Simulation summary

Formula; Symmetry; System; Functional; Result
Sr2ZnGa4Al3; P-4m2, #115; neutral strontium vacancy, supercell of 30 atoms; GGA-PBEsol; density of states within about 0.4 eV of the Fermi level 0.316 states/eV per atom
CrNbCN; R3m, #160; -; HSE; "density of states within about 0.4 eV of the Fermi level 0.141 states/eV per atom; spin polarisation near the Fermi level -90.59 %; largest spin moment on one atom 2.419 μB"
AgIn3Sn2S8; R3m, #160; lead-for-tin substitution (6-fold site), 1 out of 4; HSE; density of states within about 0.4 eV of the Fermi level 0.012 states/eV per atom
Cu2Pt3Ag4; Imm2, #44; -; GGA-PBEsol; "density of states within about 0.4 eV of the Fermi level 0.479 states/eV per atom; energy of mixing from Pt5Ag4 and Cu5Ag4 in the I4/mmm structure -27.85 meV/atom"
In4Se3S2; C2/m, #12; -; optB86b-vdW; density of states within about 0.4 eV of the Fermi level 0.246 states/eV per atom
CoCuSn2; P-6m2, #187; neutral cobalt vacancy, supercell of 32 atoms; DFT-LDA; density of states within about 0.4 eV of the Fermi level 0.709 states/eV per atom
arsenic monoselenide; Fm-3m, #225; -; r2SCAN+rVV10; density of states within about 0.4 eV of the Fermi level 0.539 states/eV per atom
Co4Ni3Ag; P-4m2, #115; aluminum-for-cobalt substitution (site 3 of 3), 1 out of 16; r²SCAN; "density of states within about 0.4 eV of the Fermi level 0.896 states/eV per atom; spin polarisation near the Fermi level -67.02 %; net spin moment of the cell 34.51 μB; largest spin moment on one atom 2.001 μB"
NbCo2Cu; Fm-3m, #225; nickel-for-copper substitution, 1 out of 8; r²SCAN; density of states within about 0.4 eV of the Fermi level 0.615 states/eV per atom
Hf2ZrNbS8; Pm; -; rev-vdW-DF2; density of states within about 0.4 eV of the Fermi level 0.316 states/eV per atom
Ti2AlC; R3m, #160; zirconium-for-titanium substitution (site 1 of 2), 1 out of 14; r²SCAN; density of states within about 0.4 eV of the Fermi level 0.407 states/eV per atom
InAu7Ge2; I4/mmm, #139; nickel-for-gold substitution (4-fold site), 14.3% Ni doping; SOGGA; density of states within about 0.4 eV of the Fermi level 0.405 states/eV per atom